crystal & space group & case & theory & remark & CBM effective mass [m₀] & experimental value \\
\hline
Ba$_{2}$LaTaO$_{6}$ & C2/m & (001) plane strained biaxially by +2% & DFT-PBEsol & doubtful & 0.78 & - \\
InGa3Se3S & P3m1 & +2% biaxial strain in the (0001) plane, other dimensions held & optB88-vdW & - & 0.10 & - \\
Na6CdBr8 & Fm-3m & on the lattice of Na6CdCl8 & DFT (LDA) & - & 0.35 & - \\
Mo2SeS3 & - & sheet, -2.4% uniaxial strain along a shortest lattice vector & DFT-PBEsol & doubtful & 0.66 & - \\
gallium(II) sulfide & P$\bar{6}$m2 & - & r²SCAN+D3(BJ) & - & 0.50 & - \\
Al$_{2}$NP & P$\bar{6}$m2 & - & rev-vdW-DF2 & - & 0.16 & - \\
cubic calcium zirconium oxide & Pm$\bar{3}$m & - & DFT-r2SCAN & - & 0.53 & - \\
Li$_{2}$TaVO$_{6}$ & R$\bar{3}$ & - & DFT-r2SCAN & - & 0.68 & - \\
LiCoOSe & R3m & - & DFT-r2SCAN & - & 2.10 & - \\
WMoS2Se2 & P3m1 & +1% biaxial strain in the (0001) plane & PBE+D3(BJ) & doubtful: the k-points may have missed a band edge, or a crossing of bands & 0.56 & - \\
HfWO5 & I4mm & - & PW91 & doubtful & 0.44 & - \\
AgBS$_{2}$ & R3m & - & SCAN & doubtful & 0.40 & - \\
TiCoBi & F$\bar{4}$3m & - & mBJ & - & 1.89 & - \\
NaLuS2 & R-3m & - & revPBE & - & 0.54 & - \\
WMoTeSe3 & P1 & -1% uniaxial strain along [001] & rVV10 & doubtful: it relaxed to a cell whose proportions differ from the given one's by over 8% & 0.58 & - \\
TaSbO$_{5}$ & I4mm & - & AM05 & - & 0.94 & - \\
Ce$_{3}$ZrO$_{8}$ & C2/m & (100) plane strained biaxially by -1.5% & DFT-PBEsol & doubtful & 5.27 & - \\
MgZn2S3 & Pmn21 & on the lattice of MgCd2S3 & DFT (LDA) & - & 0.17 & - \\
Ba$_{2}$ZrTiO$_{6}$ & P4/mmm & (110) plane strained biaxially by -2% & DFT-r2SCAN & - & 0.67 & - \\
Mg$_{3}$MnO$_{4}$ & Pm$\bar{3}$m & (001) plane strained biaxially by -1% & DFT-PBEsol & - & 0.34 & - \\
BVO$_{4}$ & I$\bar{4}$ & +1.6% uniaxial strain parallel to [110] & DFT-PBEsol & - & 2.52 & - \\
AuSbS$_{2}$ & C2/c & - & DFT-r2SCAN & - & 0.54 & - \\
rhombohedral BaTiO3 & R3m & -3% uniaxial strain along [0001] & DFT-PBEsol & doubtful: the result may have an error that comes from the set-up or the analysis & 1.34 & unstrained BaTiO3 (P4mm): electron mass 6.5 m_e \\
ordered ZnS$_{0.75}$Te$_{0.25}$ & P3m1 & - & AM05 & - & 0.14 & - \\